Computed values

## Si(NH2) + H channel of gas-phase SiH(NH2) dissociation
r2SCAN-D4//ωB97X-D3(BJ) results
remark: not checked against measurements
bond cleavage energy at 0 K: 3.06 eV

## gas-phase dissociation Nb(OEt)5 → Nb(OEt)4 + OEt
ωB97M-V//ωB97X-D3(BJ) results
remark: not checked against measurements; a structure keeps a stray imaginary mode
bond cleavage energy at 0 K: 3.76 eV